Simulation summary

We ran r2SCAN on cubic Fe5Mg (space group F-43m) and found that its interband ε2 at 0.5 eV is 111, its interband ε2 at 0.75 eV is 41, its interband ε2 at 1 eV is 29, its interband ε2 at 1.25 eV is 23, its interband ε2 at 1.5 eV is 21 and its interband ε2 at 2 eV is 19.